Calculated properties

Q: What does r2SCAN give for S at an interstitial site (S_i) in TiAlN2 (space group I41/amd) (S replaces N and the displaced N goes off-lattice (lowest-energy site), neighbours 3 Al/3 Ti/2 N)?
A: The minimum S-Al distance is 2.22 angstrom, the minimum S-Ti distance is 2.28 angstrom, the minimum S-N distance is 2.84 angstrom and the S offset from the closest perfect-lattice N position (a vacancy) is 0.08 angstrom.